{"compound": "amorphous SiO2 with 4.1 OH per nm²", "system": "reaction O-H* + WCl5 → O-WCl4* + HCl at a full inhibitor layer of bis(dimethylamino)dimethylsilane (bound by SiMe2(NMe2)2 + H* → SiC4H12N* + C2H7N; 2.1 per nm²), less one molecule per cell,, 1.45 nm² cell", "method": "r2SCAN+rVV10", "remark": "one patch of a glass that a learned potential made; the reference layer relaxed to a lower form; the slab has a lower form", "length of the reacting H–Cl bond in the transition-state structure [Å]": 1.45, "length of the reacting W–O bond in the transition-state structure [Å]": 2.02, "length of the reacting O–H bond in the transition-state structure [Å]": 1.36, "length of the reacting W–Cl bond in the transition-state structure [Å]": 2.63}
{"compound": "amorphous Al₂O₃ with 7.2 OH per 100 Å² of surface", "system": "reaction O-H* + MoCl5 → O-MoCl4* + HCl at a full inhibitor layer of 1,2,4-triazole (bound by triazole + OH* → C2H2N3* + H2O; 2.7 per nm²), less one molecule per cell,, simulation cell cross-section 1.11 nm²", "method": "r2SCAN+rVV10", "remark": "one patch of a glass that a learned potential made; the slab has a lower form", "length of the reacting H–Cl bond in the transition-state structure [Å]": 1.63, "length of the reacting Mo–O bond in the transition-state structure [Å]": 1.88, "length of the reacting O–H bond in the transition-state structure [Å]": 1.12, "length of the reacting Mo–Cl bond in the transition-state structure [Å]": 3.10}
{"compound": "amorphous TiO₂ with 4.1 OH per 100 Å² of surface", "system": "reaction O-H* + MoCl5 → O-MoCl4* + HCl at a full inhibitor layer of butanethiol (bound by BuSH + OH* → C4H9S* + H2O; 2.7 per nm²), simulation cell cross-section 1.46 nm²", "method": "r2SCAN+rVV10", "remark": "an unconfirmed saddle; one patch of a glass that a learned potential made", "length of the reacting H–Cl bond in the transition-state structure [Å]": 1.43, "length of the reacting Mo–O bond in the transition-state structure [Å]": 2.11, "length of the reacting O–H bond in the transition-state structure [Å]": 1.47, "length of the reacting Mo–Cl bond in the transition-state structure [Å]": 3.73}
{"compound": "amorphous Ta₂O₅ with 4.7 OH per 100 Å² of surface", "system": "reaction O-H* + MoO2Cl2 → O-MoO2Cl* + HCl at a full inhibitor layer of butanethiol (bound by BuSH + OH* → C4H9S* + H2O; 3.1 per nm²), simulation cell cross-section 1.27 nm²", "method": "r2SCAN+rVV10", "remark": "one patch of a glass that a learned potential made; the slab has a lower form", "length of the reacting H–Cl bond in the transition-state structure [Å]": 1.49, "length of the reacting Mo–O bond in the transition-state structure [Å]": 1.93, "length of the reacting O–H bond in the transition-state structure [Å]": 1.27, "length of the reacting Mo–Cl bond in the transition-state structure [Å]": 2.89}
{"compound": "hydroxylated monoclinic ZrO2(-111), with 4.5 bridging OH per nm²", "system": "reaction [C4H10O3P]H* + MoO2Cl2 → [C4H10O3P]MoO2Cl* + HCl at a full inhibitor layer of butylphosphonic acid (bound by BuPO3H2 + OH* → PC4H10O3* + H2O; 4.5 per nm²), 1.33 nm² cell", "method": "r2SCAN+rVV10", "remark": "an unconfirmed saddle; the reference layer relaxed to a lower form", "length of the reacting H–Cl bond in the transition-state structure [Å]": 1.44, "length of the reacting Mo–O bond in the transition-state structure [Å]": 2.00, "length of the reacting O–H bond in the transition-state structure [Å]": 1.38, "length of the reacting Mo–Cl bond in the transition-state structure [Å]": 2.75}
{"compound": "amorphous HfO2 with 6.7 OH per nm²", "system": "reaction O-H* + HfCl4 → O-HfCl3* + HCl at a full inhibitor layer of iodoethane (bound by EtI → C2H5* + I*; 1.7 per nm²), 1.19 nm² cell", "method": "r2SCAN+rVV10", "remark": "one patch of a glass that a learned potential made", "length of the reacting H–Cl bond in the transition-state structure [Å]": 1.36, "length of the reacting Hf–O bond in the transition-state structure [Å]": 2.05, "length of the reacting O–H bond in the transition-state structure [Å]": 1.59, "length of the reacting Hf–Cl bond in the transition-state structure [Å]": 2.77}
{"compound": "a-Si₃N₄ surface bearing 4.3 NH₂ groups and 4.3 NH groups per nm²", "system": "reaction [C4H10O3Si]H* + MoO2Cl2 → [C4H10O3Si]MoO2Cl* + HCl at a full inhibitor layer of butyltrihydroxysilane (bound by Si(nBu)(OH)3 + NH2* → SiC4H11O3* + NH3; 3.4 per nm²), less one molecule per cell,, simulation cell cross-section 1.16 nm²", "method": "r2SCAN+rVV10", "remark": "one patch of a glass that a learned potential made; the reference layer relaxed to a lower form; the slab has a lower form", "length of the reacting H–Cl bond in the transition-state structure [Å]": 1.47, "length of the reacting Mo–O bond in the transition-state structure [Å]": 1.96, "length of the reacting O–H bond in the transition-state structure [Å]": 1.30, "length of the reacting Mo–Cl bond in the transition-state structure [Å]": 2.82}
{"compound": "pristine Ru(0001)", "system": "reaction [C4H10O3P]H* + HfCl4 → [C4H10O3P]HfCl3* + HCl at a full inhibitor layer of butylphosphonic acid (bound by BuPO3H2 → PC4H10O3* + ½ H2; 5.7 per nm²), less one molecule per cell,, simulation cell cross-section 1.57 nm²", "method": "r2SCAN+rVV10", "remark": "the reference layer relaxed to a lower form", "length of the reacting H–Cl bond in the transition-state structure [Å]": 2.00, "length of the reacting Hf–O bond in the transition-state structure [Å]": 2.69, "length of the reacting O–H bond in the transition-state structure [Å]": 0.99, "length of the reacting Hf–Cl bond in the transition-state structure [Å]": 2.51}
{"compound": "OH-covered Cu₂O(100) (5.6 bridging OH per nm²), a model for native Cu oxide", "system": "reaction O-H* + HfCl4 → O-HfCl3* + HCl at a full inhibitor layer of butanethiol (bound by BuSH + OH* → C4H9S* + H2O; 5.6 per nm²), less one molecule per cell,, simulation cell cross-section 1.43 nm²", "method": "r2SCAN+rVV10", "length of the reacting H–Cl bond in the transition-state structure [Å]": 1.31, "length of the reacting Hf–O bond in the transition-state structure [Å]": 1.94, "length of the reacting O–H bond in the transition-state structure [Å]": 1.90, "length of the reacting Hf–Cl bond in the transition-state structure [Å]": 3.32}
{"compound": "amorphous MoO3 with 4.1 OH per nm² (a model of molybdenum's native oxide)", "system": "reaction O-H* + MoO2Cl2 → O-MoO2Cl* + HCl at a full inhibitor layer of butanethiol (bound by BuSH + OH* → C4H9S* + H2O; 4.1 per nm²), less one molecule per cell,, 1.46 nm² cell", "method": "r2SCAN+rVV10", "remark": "one patch of a glass that a learned potential made", "length of the reacting H–Cl bond in the transition-state structure [Å]": 1.30, "length of the reacting Mo–O bond in the transition-state structure [Å]": 2.14, "length of the reacting O–H bond in the transition-state structure [Å]": 2.02, "length of the reacting Mo–Cl bond in the transition-state structure [Å]": 3.03}